Calculated properties

Calculations on NbIr3 in Pm-3m with PET-OMat-S (machine-learned potential) yield a shear modulus (VRH average) of 191.0 GPa, a Young's modulus (Voigt–Reuss–Hill average) of 469.9 GPa, an elastic stiffness constant C11 of 475.1 GPa, an elastic stiffness constant C12 of 197.9 GPa and an elastic stiffness constant C44 of 236.7 GPa.